First-principles data

When a surface Ti atom (bonded to 5 N, and to O of the adsorbate; level with the adsorbate-free surface's top heavy atom) beside the adsorbed product of the step CoCp(CO)2 → Co(C5H5)(CO)* + CO* on clean TiN(100) slab (coverage 0.86 per nm²) is calculated with r2SCAN ΔSCF on r2SCAN+rVV10 geometries (remark: its lab check passed, but had no case like this; the product may have lower forms), the core-level Ti 2p3/2 binding-energy shift (relative to the substrate's own line) is 0.32 eV, the initial-state part of the Ti 2p3/2 shift (relative to the substrate's own line) is 0.41 eV and the final-state (screening) part of the Ti 2p3/2 shift (relative to the substrate's own line) is -0.09 eV.

When a surface Ti atom (bonded to 7 Si, and to O of the adsorbate; level with the adsorbate-free surface's top heavy atom; one of 2 alike) beside intact adsorbed Mo(CO)6 on pristine C54 TiSi2(001) (coverage 0.64 per nm²) is calculated with r2SCAN ΔSCF on r2SCAN+rVV10 geometries (remark: its lab check passed, but had no case like this; the thin slab distorts; the surface is metastable, as it has a lower form; at best metastable, as a reacted form is lower), the core-level Ti 2p3/2 binding-energy shift (relative to the substrate's own line) is 0.67 eV, the initial-state part of the Ti 2p3/2 shift (relative to the substrate's own line) is 1.02 eV and the final-state (screening) part of the Ti 2p3/2 shift (relative to the substrate's own line) is -0.35 eV.

When a surface Ti atom (bonded to 5 O, and to S of the adsorbate; 0.7 Å below the adsorbate-free surface's top heavy atom) beside intact adsorbed H2S on bare anatase TiO2(101) (coverage 0.86 per nm²) is calculated with r2SCAN ΔSCF on r2SCAN+rVV10 geometries (remark: its lab check passed, but had no case like this; less sure for a transition metal in a compound), the core-level Ti 2p3/2 binding-energy shift (relative to the substrate's own line) is -0.07 eV, the initial-state part of the Ti 2p3/2 shift (relative to the substrate's own line) is -0.23 eV and the final-state (screening) part of the Ti 2p3/2 shift (relative to the substrate's own line) is 0.16 eV.